Crystal  Space group  Case  Theory  Remark  Surface energy γ [J m⁻²]
AlSn6O8  F-43m  (311) facet  r²SCAN  -  0.45
Li3LaTi2Nb2O12  Pn-3  (100) facet  r²SCAN  -  1.05
Pt7Ga  Fm-3m  (111) facet  r²SCAN  -  1.58
V3W6Mo2  C2/m  (11-1) facet  r²SCAN  -  3.70
L12 ZrPt3  Pm-3m  (221) surface  r2SCAN+rVV10  -  2.53
Li5AgIn4Al2Te12  I-4  (110) surface  r²SCAN  -  0.35
ordered ScCd0.5Zn0.5  Fm-3m  (110) facet  r²SCAN  -  1.33
Hg5CdS6  Cm  (101) surface  r²SCAN  -  0.28
alpha-zinc orthovanadate  -  (130) facet  r²SCAN  -  0.69
GaGeSe  P3m1  (10-15) surface  r2SCAN+D4  perhaps lowered by a distortion  0.58
ScPtBe  Cmcm  (130) facet  r²SCAN  -  1.52
Cs2MgHfO4  I-4  (213) surface  r²SCAN  perhaps lowered by a distortion  0.61
Pt3Hf3Re8Se12S16  P-1  (102) facet  r2SCAN+rVV10  -  1.08
Tm3Mg11  Immm  (130) facet  r²SCAN  -  0.88
NbMoSi4  P4/mmm  (103) facet  r²SCAN  -  2.14
Mg2SiO4  P-3m1  (11-21) surface  r²SCAN  may be polar  1.64
thionyl fluoride  Pca21  (120) facet  r2SCAN+rVV10  -  0.12
BiNb3SbTe5  Fmm2  (100) surface  r2SCAN+rVV10  may be polar  1.05
Mg4B6O12S  I-43m  (111) facet  r²SCAN  -  1.41
In3SbO6  R-3  (0001) facet  r²SCAN  may be polar  0.63
Ni4SiTe2  R-3m  (0001) facet, no spin  r²SCAN  -  0.10
SrAuHg4  P-6  (11-21) surface  r²SCAN  -  0.38
YTe2  P4/nmm  (111) facet  r2SCAN+rVV10  -  0.45
Sc5O6  C2/m  (10-1) facet  r²SCAN  -  1.12
ScCuAu  Cmcm  (011) facet  r2SCAN+rVV10  -  1.60
HfTi2Nb4Mo  R-3m  (11-20) facet  GGA-PBEsol  -  2.18
Bi2In3O8  C2/m  (100) surface  r²SCAN  -  0.25
K4Dy3BiS8  R-3m  (02-21) facet  r²SCAN  -  0.60
ordered Ta0.5Nb0.5Re  Fm-3m  (111) facet  r²SCAN  -  3.61
SiPF7  P1  (1-10) facet  r2SCAN+rVV10  -  0.10
Ba3Ti3O6(BO3)2  P-62m  (10-10) facet  r²SCAN  -  1.00
Nb19Ge5  P2/m  (023) facet  r²SCAN  -  2.15